* orthorhombic Hf₅ZrZn₆ in No. 71: r2SCAN meta-GGA interband ε2 averaged over 800–2500 nm 31
* Cu2FeSbO6 in Ibca: r²SCAN+U E_hull 28 meV/atom, theoretical density 6.06 g/cm³, formation energy with SOC -1.309 eV atom⁻¹
* orthorhombic Mn₂Ge in No. 62: r2SCAN meta-GGA electron occupation of the 3d subshell per manganese atom 5.7, occupied Mn 3d band center relative to the Fermi level -2.95 eV, electron occupation of the 4s subshell per germanium atom 1.5, occupied Ge 4s band center relative to the Fermi level -9.51 eV, electron occupation of the 4p subshell per germanium atom 3.5, occupied Ge 4p band center relative to the Fermi level -3.63 eV
* rhombohedral BaMgAg₂ in No. 160: r2SCAN meta-GGA average Ba Bader charge 1.16 e, average Mg Bader charge 1.05 e, average Ag Bader charge -1.11 e